Simulation summary

| Formula | Method | Remark | Energy of the Cr interstitial/interstitialcy relative to the lowest-energy Cr configuration there [eV] |
|---|---|---|---|
| grain boundary diffusion of Cr along the Σ5 (310)[001] symmetric tilt grain boundary in fcc Au | RPBE | the same calculation in r2SCAN missed its lab check; may depend on the cell's width; metastable, as the host can rebuild around the defect | 0.56 |